First-principles data

The Sc_Hf-Sr_Hf complex in o-hafnium(IV) oxide [Pca21] (lowest-energy configuration for each charge state) was studied in DFT (r2SCAN) (remark: not checked against measurements), where its relaxation volume for q = -1, EF at the VBM equals 14.0 Å^3, its defect relaxation volume in charge state -1 at EF = E_CBM equals 12.2 Å^3, its rate of change of the formation energy with equibiaxial tensile strain in (001), charge -1, Fermi level at the top of the valence band equals -188 meV/% and its strain sensitivity of the charged-state formation energy at the VBM, q = -1, uniaxial tensile stress along [100], signed per unit tensile strain equals -70 meV/%.